Simulation summary

crystal	space group	system	theory	remark	result	observed
Nb2O2IBr3	P1	-	LDA	doubtful	formation energy -2.09 eV/atom	-
lead cadmium tin telluride (Pb2CdSnTe4)	R-3m	-	r²SCAN	-	volume 32.5 Å³/atom	-
Ni2PdZn3	P4/mmm	-	r²SCAN	-	density 9.405 g/cm³; mean distance to the nearest neighbour 2.503 Å; lattice constant a 2.955 Å; lattice constant c 8.491 Å; mean distance from the Ni site to its 8 nearest neighbours 2.481 Å	-
Sr4CdCuP2As2	Pm	-	optB88-vdW	-	density of states within about 0.2 eV of the Fermi level 0.410 states/eV per atom	-
Ba-Pt compound BaPt	P63/mmc	-	HSE06	-	calculated band gap 0.00 eV	-
La2AgF8	C2/m	-	PET-MAD-S 1.6 (machine-learned potential)	without LO-TO splitting	highest zone-center phonon 452 cm-1	-
strontium niobium nickel arsenide (SrNbNiAs2)	I-4m2	-	PBEsol	-	bulk modulus 77 GPa	-
anatase (titanium dioxide)	-	+1% uniaxial strain parallel to [110]	r²SCAN	-	lattice constant a 3.798 Å; lattice constant c 9.551 Å; density 3.852 g/cm³; mean distance to the nearest neighbour 1.941 Å; shortest distance from O to its first shell of neighbours 1.941 Å; longest distance from O to its first shell of neighbours 1.985 Å	unstrained TiO2 (anatase, I41/amd): a = 3.784, c = 9.515 Å, density 3.9 g/cm³
Y2PbSnO6	R-3	-	BLYP	-	formation energy -2.51 eV/atom	-
Sc3VO4Cl4	Fmm2	-	r²SCAN+D3(BJ)-ATM	-	largest spin moment on one atom 1.634 μB	-
B19 TiPt	Pmma	strained +1.12% in shear between [100] and [010]	PBEsol	without LO-TO splitting	highest zone-center phonon 258 cm-1	-
Ni-Ga-Pb compound Ni2Ga2Pb	P-3m1	-	r²SCAN	without LO-TO splitting	highest zone-center phonon 258 cm-1	-
YNi2In	P63/mmc	-	SevenNet-0 (machine-learned potential)	-	elastic constant C44 33.31 GPa; Poisson's ratio (Hill average) 0.373; longitudinal speed of sound in a polycrystal 4.287 km/s; transverse speed of sound in a polycrystal 1.927 km/s; elastic Debye temperature 247.0 K	-
AgAu2PS4	I-42m	-	r²SCAN	-	electron effective mass 0.12 m_e	-
BaAsO3	Fm-3m	-	PBEsol	-	hole mass (harmonic mean over directions) 0.626 m_e; shear modulus (Hill average) 81.08 GPa; Young's modulus (Hill average) 205.9 GPa; Poisson's ratio (Hill average) 0.270; longitudinal speed of sound in a polycrystal 6.196 km/s	-
Ba-Pd-Sn compound BaPdSn	P63/mmc	-	r²SCAN	-	density of states within about 0.2 eV of the Fermi level 1.022 states/eV per atom	-
lanthanum ruthenium carbide (LaRuC2)	Amm2	-	HSE06	-	calculated band gap 0.00 eV	-
gold lithium fluoride (AuLiF6)	R-3	-	PBE0	-	calculated smallest direct gap 4.998 eV	-
LiIn3Sb2Te2	P-4m2	-	r²SCAN+SOC	-	volume 34.3 Å³/atom	-
RbAlPH	P63mc	-	optPBE-vdW	-	formation energy -0.59 eV/atom	-
lutetium silver carbide (Lu2AgC)	R-3m	-	PBEsol	-	formation energy -0.31 eV/atom	-
Ti4C2GeZn	P-6m2	-	SCAN	-	density of states within about 0.2 eV of the Fermi level 0.429 states/eV per atom	-
hafnium nickel arsenide (HfNiAs)	P63/mmc	-	AM05	-	volume 15.2 Å³/atom	-
ZrRh2Ga	I4/mmm	-	PET-OMat-S (machine-learned potential)	-	shear modulus (Hill average) 65.55 GPa; Young's modulus (Hill average) 175.2 GPa; elastic constant C11 234.5 GPa; elastic constant C12 150.0 GPa; elastic constant C13 150.6 GPa; elastic constant C33 238.3 GPa	-